[r2SCAN] K3InBr4 (space group I4/mmm), +2.4% biaxial strain in the (001) plane: calculated direct band gap = 2.885 eV
[HISS] Cd4SSe2Te (space group Pmm2): calculated direct band gap = 1.717 eV, directionally averaged hole effective mass (harmonic mean) = 0.323 m_0
[DD-r2SCANH] Sc2ZnSnO6 (space group R3), +2% uniaxial strain along [0001], other dimensions held: calculated direct band gap = 5.750 eV
[vdW-DF3-opt1] H2InF5 (space group P1, #1): calculated direct band gap = 4.690 eV